[PBE+rVV10L] fluorite-type CoSi2 (space group No. 225), uniaxial [001] strain of +1.5%: density of states within about 0.2 eV of the Fermi level = 0.351 states/eV per atom, mean Fermi velocity = 7.327 10⁵ m/s, energy relative to the unstrained cell = 1.026 meV/atom, uniaxial stress, positive in tension = 1.774 GPa
[PBE] B2 ZnY (space group No. 221): density of states within about 0.2 eV of the Fermi level = 1.148 states/eV per atom, mean Fermi velocity = 3.001 10⁵ m/s
[SCAN] Li3Au (space group No. 225), uniaxial [001] strain of -3%: density of states within about 0.2 eV of the Fermi level = 0.289 states/eV per atom, mean Fermi velocity = 7.992 10⁵ m/s, energy relative to the unstrained cell = 0.449 meV/atom, uniaxial stress, positive in tension = -0.185 GPa
[LDA] PtCu3 (space group No. 221), +2.4% strain along [001], no Poisson relaxation: density of states within about 0.2 eV of the Fermi level = 0.452 states/eV per atom, mean Fermi velocity = 5.105 10⁵ m/s, energy relative to the unstrained cell = 4.109 meV/atom
[LDA+SOC] Au (space group Fm-3m), +3% biaxial strain in the (110) plane: density of states within about 0.2 eV of the Fermi level = 0.310 states/eV per atom, mean Fermi velocity = 12.40 10⁵ m/s, Drude plasma energy (mean over directions) = 8.508 eV, resistivity times mean free path, ρλ (mean over directions) = 8.494 10⁻¹⁶ Ω m² [experimental value: unstrained Au (Fm-3m): plasma energy 8.6 eV (Drude fit to optical data)]
[PBE] WVC2 (space group No. 115): density of states within about 0.2 eV of the Fermi level = 0.643 states/eV per atom, mean Fermi velocity = 3.547 10⁵ m/s
[PBEsol] LuAuGe (space group No. 186), +1.5% biaxial strain parallel to (0001) (remark: doubtful): density of states within about 0.2 eV of the Fermi level = 0.156 states/eV per atom
[PBE] CuIr (space group P4/mmm): density of states within about 0.2 eV of the Fermi level = 1.517 states/eV per atom, Drude plasma energy (mean over directions) = 7.536 eV, Drude plasma energy (in the basal plane) = 8.108 eV, Drude plasma energy (along c) = 6.238 eV, resistivity times mean free path, ρλ (mean over directions) = 4.367 10⁻¹⁶ Ω m², resistivity times mean free path, ρλ (in the basal plane) = 4.015 10⁻¹⁶ Ω m²